{"compound": "VSe2 (vanadium diselenide)", "space_group": "R3m, rhombohedral", "system": "under 0.5 GPa", "method": "TM", "calculated band gap [eV]": 0.00}